{"compound": "ScCo4Ga8", "space_group": "I4/mmm", "method": "r2SCAN", "Sc 3d PDOS per atom integrated over occupied states": 1.9, "Sc 3d-band center vs. EF (occupied states) [eV]": -2.28, "Co 3d PDOS per atom integrated over occupied states": 8.0, "Co 3d-band center vs. EF (occupied states) [eV]": -1.80, "Ga 4s PDOS per atom integrated over occupied states": 1.0, "Ga 4s-band center vs. EF (occupied states) [eV]": -7.20}
{"compound": "monoclinic U3Tl2Po6", "space_group": "C2/m", "method": "r2SCAN+rVV10", "U 6d PDOS per atom integrated over occupied states": 2.2, "U 6d-band center vs. EF (occupied states) [eV]": -2.88, "U 5f PDOS per atom integrated over occupied states": 3.0, "U 5f-band center vs. EF (occupied states) [eV]": -0.66, "Tl 6s PDOS per atom integrated over occupied states": 1.9, "Tl 6s-band center vs. EF (occupied states) [eV]": -5.42}
{"compound": "orthorhombic Ba2Pt3Zn", "space_group": "Pmm2", "method": "r2SCAN", "Ba 5p PDOS per atom integrated over occupied states": 6.0, "Ba 5p-band center vs. EF (occupied states) [eV]": -13.53, "Pt 5d PDOS per atom integrated over occupied states": 9.3, "Pt 5d-band center vs. EF (occupied states) [eV]": -2.90, "Zn 3d PDOS per atom integrated over occupied states": 10, "Zn 3d-band center vs. EF (occupied states) [eV]": -7.36}
{"compound": "Rb3CeAc2S6", "space_group": "C2/m", "method": "r2SCAN+rVV10", "Ac 5f PDOS per atom integrated over occupied states": 0.4, "occupied Ac 5f band centre relative to the VBM [eV]": -2.68, "S 3p PDOS per atom integrated over occupied states": 4.9, "occupied S 3p band centre relative to the VBM [eV]": -2.82}
{"compound": "rhombohedral Na3VO4·3H2O", "space_group": "R3", "method": "r2SCAN", "V 3d PDOS per atom integrated over occupied states": 3.0, "occupied V 3d band centre relative to the VBM [eV]": -2.34, "O 2p PDOS per atom integrated over occupied states": 5.0, "occupied O 2p band centre relative to the VBM [eV]": -2.21, "H 1s PDOS per atom integrated over occupied states": 0.4, "occupied H 1s band centre relative to the VBM [eV]": -6.60}
{"compound": "monoclinic Na2H2P2O7·6H2O", "space_group": "C2/c", "method": "r2SCAN+rVV10", "H 1s PDOS per atom integrated over occupied states": 0.4, "occupied H 1s band centre relative to the VBM [eV]": -6.13, "P 3p PDOS per atom integrated over occupied states": 1.1, "occupied P 3p band centre relative to the VBM [eV]": -5.00, "O 2p PDOS per atom integrated over occupied states": 5.0, "occupied O 2p band centre relative to the VBM [eV]": -2.71}
{"compound": "orthorhombic Mg3Se2S", "space_group": "Immm", "method": "r2SCAN", "Se 4p PDOS per atom integrated over occupied states": 5.4, "occupied Se 4p band centre relative to the VBM [eV]": -2.07, "S 3p PDOS per atom integrated over occupied states": 5.5, "occupied S 3p band centre relative to the VBM [eV]": -2.43}
{"compound": "orthorhombic Ru5PdGa6", "space_group": "Immm", "method": "r2SCAN", "Ga 4p PDOS per atom integrated over occupied states": 2.0, "Ga 4p-band center vs. EF (occupied states) [eV]": -4.05}
{"compound": "orthorhombic Sr2ZnSbP", "space_group": "Cmc2_1", "method": "r2SCAN+rVV10", "Zn 3d PDOS per atom integrated over occupied states": 10, "occupied Zn 3d band centre relative to the VBM [eV]": -7.49, "Sb 5s PDOS per atom integrated over occupied states": 1.8, "occupied Sb 5s band centre relative to the VBM [eV]": -9.19, "Sb 5p PDOS per atom integrated over occupied states": 4.8, "occupied Sb 5p band centre relative to the VBM [eV]": -2.10}
{"compound": "tetragonal BaCa2Ga2", "space_group": "I4/mmm", "method": "r2SCAN", "Ba 5p PDOS per atom integrated over occupied states": 6.0, "Ba 5p-band center vs. EF (occupied states) [eV]": -14.13, "Ga 4s PDOS per atom integrated over occupied states": 1.5, "Ga 4s-band center vs. EF (occupied states) [eV]": -5.91, "Ga 4p PDOS per atom integrated over occupied states": 3.1, "Ga 4p-band center vs. EF (occupied states) [eV]": -1.27}
{"compound": "monoclinic Mo3Al4Si2", "space_group": "C2", "method": "r2SCAN", "Mo 4d PDOS per atom integrated over occupied states": 5.6, "Mo 4d-band center vs. EF (occupied states) [eV]": -2.31, "Al 3p PDOS per atom integrated over occupied states": 2.1, "Al 3p-band center vs. EF (occupied states) [eV]": -3.73, "Si 3p PDOS per atom integrated over occupied states": 2.7, "Si 3p-band center vs. EF (occupied states) [eV]": -3.93}
{"compound": "orthorhombic Zr3Ir2CuZnAl2", "space_group": "Amm2", "method": "r2SCAN", "Zn 3d PDOS per atom integrated over occupied states": 9.9, "Zn 3d-band center vs. EF (occupied states) [eV]": -7.29, "Al 3p PDOS per atom integrated over occupied states": 2.5, "Al 3p-band center vs. EF (occupied states) [eV]": -3.15}
{"compound": "monoclinic Ca2Bi2O2Se3", "space_group": "C2/m", "method": "r2SCAN", "Se 4p PDOS per atom integrated over occupied states": 4.8, "occupied Se 4p band centre relative to the VBM [eV]": -2.48}
{"compound": "rhombohedral Y8NiTe4Se3", "space_group": "R-3m", "method": "r2SCAN+rVV10", "Y 4d PDOS per atom integrated over occupied states": 2.2, "Y 4d-band center vs. EF (occupied states) [eV]": -2.96, "Ni 3d PDOS per atom integrated over occupied states": 8.8, "Ni 3d-band center vs. EF (occupied states) [eV]": -2.18, "Te 5s PDOS per atom integrated over occupied states": 1.6, "Te 5s-band center vs. EF (occupied states) [eV]": -12.45}
{"compound": "cubic perovskite cesium germanium bromide", "method": "r2SCAN+rVV10", "Cs 5p PDOS per atom integrated over occupied states": 6.0, "occupied Cs 5p band centre relative to the VBM [eV]": -8.80, "Ge 4s PDOS per atom integrated over occupied states": 1.9, "occupied Ge 4s band centre relative to the VBM [eV]": -7.67, "Ge 4p PDOS per atom integrated over occupied states": 1.7, "Br 4p PDOS per atom integrated over occupied states": 5.4}
{"compound": "cubic V6AuAs", "space_group": "Pm-3", "method": "r2SCAN", "As 4p PDOS per atom integrated over occupied states": 3.9, "As 4p-band center vs. EF (occupied states) [eV]": -4.83}
{"compound": "rhombohedral BaNi(CO3)2", "space_group": "R-3", "method": "r2SCAN+U", "Ba 5p PDOS per atom integrated over occupied states": 6.0, "occupied Ba 5p band centre relative to the VBM [eV]": -10.68, "Ni 3d PDOS per atom integrated over occupied states": 8.2, "occupied Ni 3d band centre relative to the VBM [eV]": -2.48, "C 2p PDOS per atom integrated over occupied states": 1.4, "occupied C 2p band centre relative to the VBM [eV]": -6.18}
{"compound": "orthorhombic Ba3In8Ge3", "space_group": "Immm", "method": "r2SCAN", "Ba 5p PDOS per atom integrated over occupied states": 5.9, "Ba 5p-band center vs. EF (occupied states) [eV]": -13.89, "In 5s PDOS per atom integrated over occupied states": 1.2, "In 5s-band center vs. EF (occupied states) [eV]": -5.40, "In 5p PDOS per atom integrated over occupied states": 2.2, "In 5p-band center vs. EF (occupied states) [eV]": -2.88}
{"compound": "VBO3", "space_group": "P21/m", "method": "r2SCAN+U", "V 3d PDOS per atom integrated over occupied states": 3.1, "occupied V 3d band centre relative to the VBM [eV]": -2.11, "B 2p PDOS per atom integrated over occupied states": 1.0, "occupied B 2p band centre relative to the VBM [eV]": -6.34, "O 2p PDOS per atom integrated over occupied states": 5.0, "occupied O 2p band centre relative to the VBM [eV]": -4.67}
{"compound": "monoclinic CoRuRh2Ir4", "space_group": "P2/m", "method": "r2SCAN", "Ir 5d PDOS per atom integrated over occupied states": 7.8, "Ir 5d-band center vs. EF (occupied states) [eV]": -3.81}
{"compound": "monoclinic KTl3U2Te6", "space_group": "C2/m", "method": "r2SCAN+rVV10", "U 5f PDOS per atom integrated over occupied states": 2.9, "occupied U 5f band centre relative to the VBM [eV]": -0.64, "Te 5s PDOS per atom integrated over occupied states": 1.7, "occupied Te 5s band centre relative to the VBM [eV]": -10.42, "Te 5p PDOS per atom integrated over occupied states": 4.4, "occupied Te 5p band centre relative to the VBM [eV]": -1.91}
{"compound": "monoclinic Ca2CrVO6", "space_group": "P2_1/c", "method": "r2SCAN+U", "Cr 3d PDOS per atom integrated over occupied states": 4.1, "occupied Cr 3d band centre relative to the VBM [eV]": -2.62, "V 3d PDOS per atom integrated over occupied states": 2.9, "occupied V 3d band centre relative to the VBM [eV]": -4.68, "O 2p PDOS per atom integrated over occupied states": 5.1, "occupied O 2p band centre relative to the VBM [eV]": -3.33}
{"compound": "tetragonal LaNiRhSnSb", "space_group": "P4/nmm", "method": "r2SCAN", "Sb 5s PDOS per atom integrated over occupied states": 1.6, "Sb 5s-band center vs. EF (occupied states) [eV]": -10.00, "Sb 5p PDOS per atom integrated over occupied states": 3.4, "Sb 5p-band center vs. EF (occupied states) [eV]": -3.91}
{"compound": "orthorhombic Y2NiRuZn", "space_group": "Imm2", "method": "r2SCAN", "Y 4d PDOS per atom integrated over occupied states": 2.1, "Y 4d-band center vs. EF (occupied states) [eV]": -2.21, "Ni 3d PDOS per atom integrated over occupied states": 8.9, "Ni 3d-band center vs. EF (occupied states) [eV]": -1.87, "Ru 4d PDOS per atom integrated over occupied states": 7.7, "Ru 4d-band center vs. EF (occupied states) [eV]": -1.96}